Computed values

| compound | case | method | remark | result |
|---|---|---|---|---|
| Ni(CH3CH(CH2)CH3)Cl adsorbed on Al-terminated NiAl(100) | - | optB88-vdW//rev-vdW-DF2 | the same calculation in rev-vdW-DF2 missed its lab check | formation energy relative to Ni(s), CH₄(g), HCl(g) and H₂(g) -0.68 eV |
| Ti-decorated Σ9 (221)[11̄0] symmetric tilt grain boundary in fcc Ir | replacing Ir, 2.25 solute atoms per nm² | LAK + Landauer transport | the same calculation in r2SCAN missed its lab check on pure metals' clean boundaries; may not be converged | excess specific resistance relative to the clean boundary 0.173 fΩ m²; specific resistance 0.847 fΩ m²; mean probability of electron backscattering at the interface 62.0 %; conductance per area from the Landauer formula 0.7317 ×10¹⁵ S/m² |
| Co(PF₃)₄ on Si-precovered (6.1 nm⁻²), Si-terminated CoSi₂(111) | surface cell area 1.49 nm² | RPBE//rev-vdW-DF2 | the same calculation in rev-vdW-DF2 missed its lab check on clean surfaces; the surface itself rearranges | formation energy relative to Co(s), HF(g), PH₃(g) and H₂(g) -5.61 eV; change in E_ads with respect to the pristine surface (positive = less strongly bound) -1.29 eV |
| Y–Gd co-doped polar o-phase ZrO₂ (Pca2_1) with Y on 3.12% and Gd on 3.12% of cation sites, compensated by vacancies on 1.56% of O sites | stress-free, single Zr₃₀YGdO₆₃ special quasirandom structure, collective polarization reversal through the nonpolar tetragonal intermediate | r2SCAN+rVV10 | 4f levels left out | volume per cation site (TS) 34.29 Å^3; theoretical energy band gap (at the transition state) 4.00 eV |